Compound, Space group, Case, Method, Result
Ca2CuCl5, No. 2, -, r²SCAN+rVV10, theoretical bandgap 3.14 eV
MnRh2Ir2Ga3, No. 216, -, r2SCAN, shear modulus of elasticity 97 GPa; E-modulus 254 GPa
Ag3BiF6, No. 14, -, r²SCAN+rVV10, net magnetization 0.00 μB/atom
NiIr3Si2(112) surface, No. 115, nonmagnetic calculation, r2SCAN, work function 5.10 eV
Mn2Co3Ga, P-3m1, (10-13) surface, r2SCAN, E_surf 2.31 J m⁻²
Ba12Ni2Bi5Te, No. 6, -, r²SCAN+rVV10, mean atomic volume 40.2 Å³/atom
Tm6Ta5C11, No. 12, -, r2SCAN, bulk elastic modulus 220 GPa
RuTeS(100) surface, No. 198, -, r²SCAN+rVV10, E_surf 1.25 J m⁻²